amorphous InGaZnO4, O atom (bonded to 1 In, 2 Ga and 1 Zn; 3.26 Å from the defect) at an O vacancy holding one H (charge +1; as H on metal; the missing O was bonded to 1 In, 1 Ga and 1 Zn; nearest metals Ga at 2.0 Å, In at 2.3 Å, Zn at 2.5 Å, Ga at 2.8 Å and Ga at 3.2 Å) / HSE06 on r2SCAN geometries (remark: such values missed their lab check; a learned potential made the glass; the sign means little, as η is near 1) / C_Q (e²qQ/h) of ¹⁷O 1.44 MHz